r2SCAN meta-GGA gives Th7Ni3 (space group P63mc) a density of 11.54 g/cm³, an energy above competing phases of -3 meV/atom, a cohesive energy of 5.81 eV/atom and a states at Fermi level of 1.08 per eV per atom. r2SCAN meta-GGA gives LiCaSb (space group Pnma, orthorhombic) a density of 3.80 g/cm³, an energy above competing phases of -85 meV/atom and a cohesive energy of 3.18 eV/atom. r2SCAN meta-GGA predicts that CaLa<sub>3</sub>Bi<sub>3</sub>Te (space group Pm-3m, cubic) has a density of 6.99 g/cm³, an energy above competing phases of 88 meV/atom, a cohesive energy of 4.25 eV/atom and a states at Fermi level of 0.16 per eV per atom. r2SCAN meta-GGA gives FeGeSe<sub>2</sub> (space group Pmn2<sub>1</sub>, orthorhombic) a density of 4.94 g/cm³ and a cohesive energy of 3.67 eV/atom. r2SCAN meta-GGA gives GdCo<sub>2</sub>B<sub>2</sub> (space group I4/mmm, tetragonal) a density of 8.21 g/cm³, an energy above competing phases of -65 meV/atom, a cohesive energy of 5.66 eV/atom and a states at Fermi level of 0.33 per eV per atom. GGA-PBEsol gives SrCa<sub>3</sub>Zr<sub>4</sub>O<sub>12</sub> (space group P4<sub>2</sub>mc, tetragonal) a density of 4.86 g/cm³. r2SCAN meta-GGA gives RbTaO3 (space group R3m) a density of 7.87 g/cm³, an energy above competing phases of 21 meV/atom and a cohesive energy of 6.28 eV/atom. DFT-LDA gives Sc<sub>5</sub>B<sub>6</sub> (space group P-6m2, hexagonal) a density of 3.66 g/cm³ and a states at Fermi level of 0.51 per eV per atom. r2SCAN+rVV10 predicts that Ag<sub>3</sub>SeBr (space group P2<sub>1</sub>/m, monoclinic) has a density of 7.40 g/cm³, an energy above competing phases of 32 meV/atom and a cohesive energy of 2.96 eV/atom. r2SCAN meta-GGA gives YAu6 (space group R-3) (no spin) a density of 16.09 g/cm³, a cohesive energy of 3.94 eV/atom and a states at Fermi level of 0.307 per eV per atom. r2SCAN meta-GGA predicts that matlockite-type CaHCl has a density of 2.54 g/cm³, an energy above competing phases of -31 meV/atom and a cohesive energy of 3.65 eV/atom. When CaHCl (P4/nmm) is measured, the density is 2.45 g/cm³ (PbClF type, 298 K). r2SCAN meta-GGA predicts that TiNb<sub>3</sub> (space group Cmcm, orthorhombic) has a density of 7.62 g/cm³, an energy above competing phases of 16 meV/atom, a cohesive energy of 5.98 eV/atom and a states at Fermi level of 1.35 per eV per atom.